ordered Mg0.5Zn0.25Cd0.25S (#82) by DFT (PBEsol) → bulk modulus 63 GPa
ordered PbSe0.5Te0.5 (#25), [010] axis strained uniaxially by +0.8% by HISS → atomic volume 33 A^3/atom
Sr2IrGa (R3m) by DFT (PBEsol) → atomic volume 32 A^3/atom
GeSi4C4Sn (I-4), +0.75% uniaxial strain along [001] by r2SCAN meta-GGA → average Poisson strain -0.198 %